{"compound": "S vacancy in the interfacial region of the h-BN/ML-MoS₂ stack", "system": "1.5 Å into the monolayer MoS2 from interface 2, at a site bonded to 3 Mo", "method": "HSE06+D3(BJ)", "remark": "one site in one model; this method missed its lab check", "Fermi contact coupling of 95Mo at the atom carrying the most spin, charge state +1 [MHz]": -27.8}
{"compound": "free-standing (001) slab of monoclinic (P21/c) HfO₂ with 6 cation layers", "system": "2×1 cell, bare, doped with 1 Ti for Hf per 53 Å² cell, dopants in the outermost cation layer", "method": "r2SCAN on r2SCAN+rVV10 geometries", "remark": "not checked against measurements", "dissolution energy of rutile TiO₂ with displaced host cations forming monoclinic HfO₂ [eV per Ti]": -0.296, "dopant-induced shift in the vacuum-level step ΔE_vac (dopant side minus far side) [eV]": 0.03}
{"compound": "OH-terminated amorphous Al₂O₃ (7.2 OH nm⁻²)", "system": "surface Al atom (bonded to 4 O, and to O of the adsorbate; 1.7 Å below the adsorbate-free surface's top heavy atom) beside intact adsorbed AlMe2(OiPr), coverage 0.90 per nm²", "method": "r2SCAN+rVV10", "remark": "one small patch, and a learned potential made the glass; the surface is metastable, as it has a lower form; a bond of the surface opens", "minimum bond distance r_min(Al–O) [angstrom]": 1.81, "longest Al–O bond [angstrom]": 1.96, "r(Al_surf–O_ads) [angstrom]": 1.88}
{"compound": "In segregant at the coincidence interface between Cu(111) and β-Si₃N₄(0001)", "system": "one solute atom per 0.50 nm², matched at 9:1 surface cells, rotated by 0°, Si3N4 strained by -0.3% and -0.3%", "method": "DFT (r2SCAN)", "remark": "this method missed its lab check; an idealized interface, with no sites tried inside the Si3N4; the conductor would break within itself first; the fracture surfaces are metastable; includes a transfer of charge that parted faces wouldn't have", "Rice-Wang ΔW_sep per solute, solute retained on the cleaved Si₃N₄ surface (< 0 embrittling) [eV]": -0.49, "ΔW_sep/A, solute on the Si₃N₄ fracture surface [J/m2]": -0.16}
{"compound": "gaseous RuBr4", "system": "name: ruthenium tetrabromide", "method": "ωB97M-V without VV10//ωB97X-D3(BJ)", "remark": "not checked against measurements", "rotationally averaged electronic polarisability in the static limit [Å³]": 20.6}
{"compound": "solid Ba(C13H25N2)2 (C13H25N2 has SMILES CC(=CC(C)=NC(C)(C)C)[N-]C(C)(C)C)", "system": "molecular crystal, space group P21/c, 4 formula units per primitive cell", "method": "rev-vdW-DF2", "mean Ba–N bond distance [angstrom]": 2.677, "mean Ba–C bond distance [angstrom]": 3.181, "shortest nonbonded H...H distance between molecules [angstrom]": 2.13, "closest intermolecular C···H contact [angstrom]": 2.77, "shortest nonbonded C...C distance between molecules [angstrom]": 3.61, "closest intermolecular Ba···C contact [angstrom]": 4.24}
{"compound": "dimolybdenum carbide", "space_group": "No. 60", "system": "vacancy-mediated tungsten diffusion, on Mo's site, paired with a vacancy of Mo, axes a < c < b", "method": "PBEsol on r2SCAN geometries", "remark": "not checked against measurements", "solute–vacancy binding energy (positive = attractive) [eV]": 0.05}
{"compound": "the first transition state in the aqueous cleavage of the In-As bond of InCl2(H2O)-AsH2 (a cluster model of InAs) by OH⁻", "system": "3 further explicit waters, etchant at 1 mol/L, hydrolysis; at this point: 3 H transfers", "method": "ωB97M-V/SMD//B3LYP-D4", "Wiberg bond order between the central In and the leaving As": 0.70, "intrinsic atomic orbital (IAO) charge on the In center [e]": 1.17, "IAO charge q(As) of the leaving atom [e]": 0.04}